First-principles data

crystal & space group & experimental value & functional & remark & result \\
\hline
Ba₂RuO₃ & Immm & - & r2SCAN+rVV10 & - & density ρ 6.78 g/cm^3; energy relative to the most stable decomposition products 95 meV atom⁻¹; atomisation energy per atom 5.51 eV/atom \\
GdF₃ & Fm3̄m & GdF3 (Pnma): density 7.05 g/cm³ & r²SCAN & - & density ρ 8.10 g/cm^3; energy relative to the most stable decomposition products 245 meV atom⁻¹; atomisation energy per atom 5.83 eV/atom \\
CdGaAsS & R3m & - & DD-r2SCANH with spin-orbit coupling & - & DD-r²SCANH direct–fundamental gap difference E_g,dir − E_g 0.00 eV \\
ferroelectric perovskite CdTiO₃ & Pna2₁ & CdTiO3 (perovskite, Pnma): shear modulus 98 GPa (isotropic aggregate) & r2SCAN+rVV10 & - & G 88 GPa; modulus of elasticity 227 GPa \\
SnSb2Te4 & R-3m & formation enthalpy -143.6 kJ/mol (298 K, EMF measurements) & r2SCAN+rVV10 & - & formation energy per atom -0.17 eV/atom \\
Tm₆NpO₁₂ & R3̄ & - & HSE06 & 4f levels left out & theoretical smallest direct band-gap energy E_g,dir 3.90 eV \\
Er₄RuHg & F4̄3m & - & r2SCAN+rVV10 & 4f moments left out & net spin moment 0.00 μB/atom \\
W₇Mo & Im3̄m & - & PBEsol & - & G 153 GPa; modulus of elasticity 396 GPa \\
Ti₂SiC & P6₃/mmc & - & r2SCAN+rVV10 & - & formation energy per atom -0.89 eV/atom \\
GdMgTl₂ & P4/mmm & - & r²SCAN & - & density ρ 9.68 g/cm^3; energy relative to the most stable decomposition products -13 meV atom⁻¹; atomisation energy per atom 2.80 eV/atom; density of states at the Fermi level 0.35 per eV per atom \\
tetragonal BaO2 & I4/mmm & - & r2SCAN (on a learned potential's structures, which DFT didn't relax again where its forces were small, with any size correction from that potential's own relaxations) & - & interstitial H migration barrier along the lowest-energy path 0.232 eV \\
(001) Nb₄MoC₄ surface & I4/m & - & the study of adsorption in HSE06+D4 (starting from r2SCAN's structures) & - & H adsorption energy (HSE06+D4) -0.88 eV; N adsorption energy (HSE06+D4) -1.96 eV; difference in adsorption energies ΔE_ads(H) − ΔE_ads(N) from D4-corrected HSE06 1.082 eV \\
LiAg₅Cd₄ & P1̄ & - & r²SCAN & - & net spin moment 0.00 μB/atom \\
Cu2GaSe3 & Cc & - & HSE06 & - & volume 21.6 Å3/atom \\
Mo₂O₅ & Pmmn & - & r2SCAN+U & - & G 46 GPa; modulus of elasticity 122 GPa \\
RbCu₂I₃ & Pnma & - & r2SCAN+rVV10 & - & theoretical energy gap 2.63 eV \\